brownmillerite-type dicalcium aluminate / r2SCAN / low-frequency dielectric constant: 11.6
AgCd2InSe4 (No. 121) / r2SCAN / crystal density: 5.57 g/cm³ / E_hull (compound itself excluded from the hull): 1 meV atom⁻¹ / E_coh: 2.84 eV atom⁻¹
PbCu6O2(SeO3)2Cl5 (C2/m) / r2SCAN+U / ΔHf: -0.92 eV atom⁻¹
α-GeSe (Pnma), temperature: 600, bands: hse06, carriers: holes, doping: 19 / r2SCAN's bands fitted to HSE06's (with spin-orbit coupling) / input bandgap (HSE06+SOC): 0.91 eV
Rb2OsO2F4 (I4/mmm), (112) surface / r2SCAN+rVV10 / surface energy γ: 0.25 J m⁻²
Ti2Nb8Mo (No. 12) / r2SCAN, from the optical spectrum / plasma frequency of the Drude term: 4.62 eV
Na3Ba2Si2 (No. 12) / r2SCAN / bulk modulus B: 13 GPa
Zn2SiO4-III (Pnma) / DD-r2SCANH with spin-orbit coupling / theoretical bandgap: 6.59 eV [expt.: Zn2SiO4 (willemite, R-3): band gap 5.4 eV]
perovskite calcium titanate (No. 62) / HSE06 / HSE06 BTE lattice thermal conductivity κL in the best-conducting direction at 300 K: 3.17 W m⁻¹ K⁻¹
O3-NaScO2 (No. 166) / r2SCAN / lattice contribution to the thermal conductivity along a at 300 K (Boltzmann transport, r2SCAN functional): 15.42 W m⁻¹ K⁻¹ / κL along b at 300 K (r2SCAN, phonon BTE): 15.42 W m⁻¹ K⁻¹ / r2SCAN BTE lattice thermal conductivity along c at 300 K: 6.94 W m⁻¹ K⁻¹ / cutoff MFP giving half of the total lattice thermal conductivity at 300 K by the BTE with the r2SCAN meta-GGA: 15.8 nm / direction-averaged phonon thermal conductivity of the isotopically pure crystal at 300 K from the Boltzmann transport equation with r2SCAN: 12.59 W m⁻¹ K⁻¹ / 4ph scattering rate Γ_4ph normalised by the total rate for heat-carrying modes at 300 K (BTE with r2SCAN force constants): 9.0 %
BaRhSn (Pnma), (010) surface / r2SCAN / vacuum work function: 2.65 eV
Sr4Cu3Si (No. 25) / r2SCAN+rVV10 / average volume per atom: 27.7 Å3/atom